{"formula": "double perovskite Sr₂CaMoO₆", "xc": "r²SCAN", "calculated density [g/cm^3]": 4.90, "energy relative to the most stable decomposition products [meV atom⁻¹]": -31, "cohesive energy [eV/atom]": 5.77}